{"compound": "MnGa(101)/Na2S(111)", "method": "r2SCAN+rVV10", "minimum atom–atom distance between film and substrate [Å]": 2.46, "dipole-induced potential shift at the interface [eV]": 2.25}
{"compound": "TaB2(0001)/CaSO4(001)", "method": "r2SCAN+rVV10", "minimum atom–atom distance between film and substrate [Å]": 2.20, "dipole-induced potential shift at the interface [eV]": 1.08}